Simulation summary

thermal ALD, film: NbSi2, starting surface: NbSi2(10-12), Si-terminated, pulse sequence: NbBr5, Si3H8 (doses: 10 Pa for 2 s then 100 Pa for 10 s, with 5 s purges) was studied in a mean-field microkinetic model on rev-vdW-DF2 (worse than guessing on published processes) (remark: this model missed its lab check; some by-products' volatility is assumed; whether it grows is reversed if a metal atom can join or leave the film with one halogen; saturation is unsure, as dense layers rebuild the surface; no growth of NbSi2; that may be false, as this functional puts deposition too far uphill), where its net Nb GPC at 100 °C equals 0.00 atoms/nm² and its net Si GPC at 100 °C equals 0.00 atoms/nm².